First-principles data

monoclinic ordered Ge0.5Si2.5N4 (Pm), Sb_Si defect (site 5 of 5), 20% Sb by r2SCAN0 (remark: doubtful) -> calculated largest E_g near the Fermi energy 1.550 eV
MnZnTe2 (R3m), (11-20) surface, 8.7 Å film by GGA-PBEsol (remark: not the ground state) -> average nearest-neighbor distance ⟨d_NN⟩ 2.613 Å, slab thickness between the outermost nuclei 7.149 Å, minimum interatomic distance 2.575 Å
rutile TiO2 (P42/mnm) by GGA-PBEsol -> unit-cell parameter a 4.585 Å, unit-cell edge length c 2.938 Å, ρ 4.295 g/cm³, average nearest-neighbor distance ⟨d_NN⟩ 1.941 Å, minimum interatomic distance 1.941 Å [experiment: a = 4.584, c = 2.953 Å (rutile), density 4.24 g/cm³ (rutile, specific gravity)]
trigonal Cd2HgSeTe2 (P3m1) by GGA-PBE -> calculated HOMO-LUMO energy gap ΔE_HL 0.000 eV
rhombohedral Ge2SiC (R3m) by DFT-LDA -> average DOS within approximately ±0.2 eV of the Fermi level 0.143 states/eV per atom, average Fermi velocity 4.461 10⁵ m/s
Al3GaN2P2 (P3m1) by GGA-PBEsol -> atomic volume 15.2 Å3/atom
monoclinic Ga2AlNP2 (Cm) by GGA-PBE -> enthalpy of formation -0.44 eV per atom
trigonal ZrSeTe (P3m1), two-dimensional structure, 1 layer by PBE+D3(BJ) -> enthalpy of formation -0.99 eV per atom